formula	symmetry	theory	result
YZr4O9	P1, triclinic	HSE06	largest sphere-integrated Zr moment magnitude 0.17 μB
Pa2PuS6	C2/m, monoclinic	r2SCAN+rVV10	spin polarization of the current 100 %
Mg2Pt2Zn	Immm, orthorhombic	r2SCAN	elastic constant C44 28.3 GPa; elastic constant C55 32.0 GPa; elastic constant C66 57.6 GPa
Ca5Zn4In	P4/mmm, tetragonal	r2SCAN	ε″ (interband, 0.5 eV) 37; ε″ (interband, 0.75 eV) 12; ε″ (interband, 1 eV) 7.4; ε″ (interband, 1.25 eV) 5.3; ε″ (interband, 1.5 eV) 6.1; ε″ (interband, 2 eV) 10
Mg6GaAl	P4/mmm, tetragonal	r2SCAN	mean atomic volume 20.4 Å3/atom
SnGeS4	C2/m	r2SCAN+rVV10	computed band gap Eg 1.25 eV
V6CrFe5	Immm, orthorhombic	r2SCAN	shortest V–Fe distance 2.54 Å; shortest V–Cr distance 2.55 Å
BaIrSn2	Cmcm, orthorhombic	r2SCAN	ε″ (interband, 3 eV) 11; ε″ (interband, 5 eV) 7.3
Ti2NbRu3	P4/mmm, tetragonal	r2SCAN	E_form -0.65 eV per atom
CsV2AsO8	P-3, trigonal	r2SCAN	energy spacing of the two uppermost valence bands 0.00 eV
KGdSiSe4	P2_1, monoclinic	r2SCAN+rVV10 shifted to the HSE06 gap	static refractive index n(0) 2.31; electronic dielectric constant 5.33; index of refraction at 589 nm 2.43; long-wavelength Δn 0.109; 589 nm birefringence 0.140; νd 14
K3AgU3S8	R-3m, rhombohedral	r2SCAN+rVV10	effective mass of electrons 4.80 m0